DFT results

- quartz (silica) (P3_221), F-vacancy pair (F_O–V_O), net spin 1 μB at charge 0 and 0 μB at charge -1, in a metastable form at charge 0: DFT-HSE06 (remark: it has rearranged away from the named sites; one vibration describes it poorly; such values missed their lab check) Huang–Rhys factor S for relaxation in charge state 0 from the geometry of charge state -1 98, energy of the effective phonon mode at charge 0, 1D configuration coordinate for the 0/-1 transition 22 meV, Huang–Rhys factor S for relaxation in charge state -1 from the geometry of charge state 0 85, energy of the effective phonon mode at charge -1, 1D configuration coordinate for the 0/-1 transition 36 meV, PL band width W(0 K) for hole capture by the -1 state 0.64 eV
- 4H-SiC (P63mc), N on C's site next to O on C's site, on the hexagonal site of C and the quasi-cubic site of C, net spin 0 μB at charge +1 and 1 μB at charge 0, in a metastable form at charge +1: HISS (remark: one charge is never the lowest (negative U); one vibration describes it poorly; from an extrapolated curve; such values missed their lab check) Huang–Rhys factor S for relaxation in charge state 0 from the geometry of charge state +1 27
- α-quartz GeO2 (P3121), Y on Ge's site, net spin 2 μB at charge +1 and 1 μB at charge 0: HISS (remark: it has rearranged away from the named sites; the same atoms are lower as another defect; the spin is unsure; one vibration describes it poorly; such values missed their lab check) Huang–Rhys factor S for relaxation in charge state +1 from the geometry of charge state 0 81, energy of the effective phonon mode at charge +1, 1D configuration coordinate for the +1/0 transition 16 meV, Huang–Rhys factor S for relaxation in charge state 0 from the geometry of charge state +1 99, energy of the effective phonon mode at charge 0, 1D configuration coordinate for the +1/0 transition 18 meV, emission FWHM at 0 K for electron capture in charge state +1 0.45 eV
- gallium arsenide, C-vacancy pair (C_As–V_As), net spin 1 μB at charge -1 and 0 μB at charge -2: HISS (remark: one charge is never the lowest (negative U); the pair isn't bound at some charges; one vibration describes it poorly; such values missed their lab check) Huang–Rhys factor S for relaxation in charge state -1 from the geometry of charge state -2 76, energy of the effective phonon mode at charge -1, 1D configuration coordinate for the -1/-2 transition 12 meV, Huang–Rhys factor S for relaxation in charge state -2 from the geometry of charge state -1 35, energy of the effective phonon mode at charge -2, 1D configuration coordinate for the -1/-2 transition 13 meV, PL band width W(0 K) for hole capture by the -2 state 0.13 eV
- HZO (Pc), native O interstitial, net spin 0 μB at charge +2 and 1 μB at charge +1, in a metastable form at charge +2: HISS (remark: a lower electronic state was found; one charge is never the lowest (negative U); one vibration describes it poorly; such values missed their lab check) Huang–Rhys factor S for relaxation in charge state +2 from the geometry of charge state +1 31, energy of the effective phonon mode at charge +2, 1D configuration coordinate for the +2/+1 transition 69 meV, Huang–Rhys factor S for relaxation in charge state +1 from the geometry of charge state +2 150, energy of the effective phonon mode at charge +1, 1D configuration coordinate for the +2/+1 transition 31 meV
- hexagonal lanthanum oxide, Sn incorporated on the La sublattice, net spin 0 μB at charge -1 and 1 μB at charge -2, in a metastable form at charge -1: DFT-HSE06 (remark: one charge is never the lowest (negative U); one vibration describes it poorly; from an extrapolated curve; such values missed their lab check) Huang–Rhys factor S for relaxation in charge state -2 from the geometry of charge state -1 87
- zinc-blende ZnS, P incorporated on the S sublattice, net spin 0 μB at charge +1 and 1 μB at charge 0: DFT-r2SCAN (remark: the spin is unsure; one charge would lose its carrier to a band; one vibration describes it poorly; from an extrapolated curve; such values missed their lab check) Huang–Rhys factor S for relaxation in charge state +1 from the geometry of charge state 0 8.5
- h-boron nitride (P6_3/mmc), B on the N site, net spin 1 μB at charge +1 and 0 μB at charge 0: DFT-r2SCAN (remark: one vibration describes it poorly; from an extrapolated curve; such values missed their lab check) Huang–Rhys factor S for relaxation in charge state +1 from the geometry of charge state 0 21
- β-gallium oxide, C-vacancy pair (C_O–V_O), on the O site with 4 Ga neighbours at a mean 2.01 Å and the O site with 3 Ga neighbours at a mean 1.87 Å, net spin 0 μB at charge +2 and 1 μB at charge +1, in a metastable form at charge +1: DFT-HSE06 (remark: one charge is never the lowest (negative U); one vibration describes it poorly; from an extrapolated curve; such values missed their lab check) Huang–Rhys factor S for relaxation in charge state +1 from the geometry of charge state +2 70